Computed values

clean Si(001)-2×1, strained by +1.5% in its plane, neutral C atom on Si's site, 2.44 nm² cell / rev-vdW-DF2//r²SCAN+rVV10 (remark: r2SCAN+rVV10 missed its lab check) / segregation energy from the ninth atomic layer to the top atomic layer (negative if favourable): -0.84 eV / segregation energy from the ninth atomic layer to the second atomic layer (negative if favourable): -0.19 eV / segregation energy from the ninth atomic layer to the third atomic layer (between the dimer rows) (negative if favourable): 0.42 eV / segregation energy from the ninth atomic layer to the third atomic layer (under a dimer row) (negative if favourable): -0.66 eV / segregation energy from the ninth atomic layer to the fourth atomic layer (between the dimer rows) (negative if favourable): 0.28 eV / segregation energy from the ninth atomic layer to the fourth atomic layer (under a dimer row) (negative if favourable): -0.64 eV
clean germanium (001) surface with a 2×1 reconstruction, neutral In atom on Ge's site, 1.28 nm² cell / HSE06-D3(BJ)//r²SCAN+rVV10 (remark: r2SCAN+rVV10 missed its lab check) / E(top layer) − E(layer 9): -0.97 eV / segregation energy from layer 9 to layer 2, negative if favorable: -0.33 eV / segregation energy from the ninth to the third atomic layer (between the dimer rows), negative if favourable: -0.39 eV / segregation energy from the ninth to the fourth atomic layer (between the dimer rows), negative if favourable: -0.22 eV / E(layer 4, under a dimer row) − E(layer 9): -0.03 eV / segregation energy from the ninth to the sixth atomic layer, negative if favourable: -0.05 eV
clean silicon (001) surface with a 2×1 reconstruction, neutral P atom on Si's site, 2.36 nm² cell / RPBE//r²SCAN+rVV10 (remark: r2SCAN+rVV10 missed its lab check) / E(top layer) − E(layer 9): -0.98 eV / segregation energy from layer 9 to layer 2, negative if favorable: -0.34 eV / segregation energy from the ninth to the third atomic layer (between the dimer rows), negative if favourable: -0.02 eV / ΔE_seg (L9 → L3, sub-dimer-row site), <0 favourable: -0.44 eV / segregation energy from the ninth to the fourth atomic layer (between the dimer rows), negative if favourable: -0.06 eV / E(layer 4, under a dimer row) − E(layer 9): -0.46 eV
clean Si(001)-2×1, neutral Sb atom on Si's site, 2.36 nm² cell / RPBE//r²SCAN+rVV10 (remark: r2SCAN+rVV10 missed its lab check) / E(top layer) − E(layer 9): -1.61 eV / segregation energy from layer 9 to layer 2, negative if favorable: -0.46 eV / segregation energy from the ninth to the third atomic layer (between the dimer rows), negative if favourable: -0.35 eV / ΔE_seg (L9 → L3, sub-dimer-row site), <0 favourable: -0.15 eV / segregation energy from the ninth to the fourth atomic layer (between the dimer rows), negative if favourable: -0.31 eV / E(layer 4, under a dimer row) − E(layer 9): -0.20 eV
clean Ge(001)-2×1, neutral C atom on Ge's site, 1.28 nm² cell / rev-vdW-DF2//r²SCAN+rVV10 (remark: r2SCAN+rVV10 missed its lab check) / E(top layer) − E(layer 9): -0.28 eV / segregation energy from layer 9 to layer 2, negative if favorable: -0.38 eV / segregation energy from the ninth to the third atomic layer (between the dimer rows), negative if favourable: 0.21 eV / ΔE_seg (L9 → L3, sub-dimer-row site), <0 favourable: -0.60 eV / segregation energy from the ninth to the fourth atomic layer (between the dimer rows), negative if favourable: 0.19 eV / E(layer 4, under a dimer row) − E(layer 9): -0.46 eV
H-covered Si(001)-2×1, neutral Sn atom on Si's site, 2.36 nm² cell / rev-vdW-DF2//r²SCAN+rVV10 (remark: r2SCAN+rVV10 missed its lab check) / segregation energy from the ninth atomic layer to the top atomic layer (negative if favourable): -0.18 eV / segregation energy from the ninth atomic layer to the second atomic layer (negative if favourable): -0.21 eV / segregation energy from the ninth atomic layer to the third atomic layer (between the dimer rows) (negative if favourable): -0.28 eV / segregation energy from the ninth atomic layer to the third atomic layer (under a dimer row) (negative if favourable): 0.06 eV / segregation energy from the ninth atomic layer to the fourth atomic layer (between the dimer rows) (negative if favourable): -0.21 eV / segregation energy from the ninth atomic layer to the fourth atomic layer (under a dimer row) (negative if favourable): 0.14 eV
clean silicon (001) surface with a 2×1 reconstruction, neutral As atom on Si's site, 2.36 nm² cell / r²SCAN+rVV10 (remark: this method missed its lab check) / E(top layer) − E(layer 9): -1.34 eV / segregation energy from layer 9 to layer 2, negative if favorable: -0.33 eV / segregation energy from the ninth to the third atomic layer (between the dimer rows), negative if favourable: -0.08 eV / ΔE_seg (L9 → L3, sub-dimer-row site), <0 favourable: -0.33 eV / segregation energy from the ninth to the fourth atomic layer (between the dimer rows), negative if favourable: -0.13 eV / E(layer 4, under a dimer row) − E(layer 9): -0.43 eV
clean silicon (001) surface with a 2×1 reconstruction, neutral Ge atom on Si's site, 2.36 nm² cell / RPBE//r²SCAN+rVV10 (remark: r2SCAN+rVV10 missed its lab check) / E(top layer) − E(layer 9): -0.43 eV / segregation energy from layer 9 to layer 2, negative if favorable: -0.04 eV / segregation energy from the ninth to the third atomic layer (between the dimer rows), negative if favourable: -0.06 eV / ΔE_seg (L9 → L3, sub-dimer-row site), <0 favourable: 0.03 eV / segregation energy from the ninth to the fourth atomic layer (between the dimer rows), negative if favourable: -0.04 eV / E(layer 4, under a dimer row) − E(layer 9): 0.03 eV